Simulation summary

YbPdF6 in R-3, no. 148
functional: r2SCAN
effective density of states in the valence band at room temperature: 1e+20 per cm³
energy offset ΔE to the next same-spin valence band: 0.56 eV
depth of the opposite-spin valence-band top below the VBM: 1.14 eV

C26H36N4O6 in P-1, no. 2
functional: r²SCAN+rVV10
avg. Bader charge (C): 0.36 e
avg. Bader charge (H): 0.10 e
avg. Bader charge (O): -1.25 e
avg. Bader charge (N): -1.32 e

LuTiO3I in C2/m
functional: r²SCAN + SOC
valence-band spin splitting Δ_v: 0.00 meV
valence-band spin-splitting coefficient α: 0.00 eV Å
CB spin splitting: 0.00 meV
conduction band spin splitting parameter α_c: 0.00 eV Å

vanadyl arsenate in Cc, no. 9
functional: r²SCAN + SOC
valence-band spin splitting Δ_v: 0.00 meV
CB spin splitting: 0.00 meV

Na3IrCl7 in Cm, no. 8
functional: r²SCAN+rVV10
⟨μ_spin(Ir)⟩ including induced moments: 1 μB

Ba2PbIrO6 in C2/m, no. 12
functional: r2SCAN
iridium 5d occupation number per atom: 6.1
iridium 5d band centre (filled states only, valence band top at zero): -5.14 eV
oxygen 2p occupation number per atom: 5.0
oxygen 2p band centre (filled states only, valence band top at zero): -2.99 eV

Ba2Mn2P2N in C2/m, no. 12
functional: r2SCAN
volume per atom: 21.3 Å3/atom

SrReO2N in Pmma, no. 51
functional: r2SCAN
minimum rhenium–nitrogen bond distance d_min: 1.85 Å
minimum rhenium–oxygen bond distance d_min: 1.99 Å
minimum strontium–oxygen bond distance d_min: 2.58 Å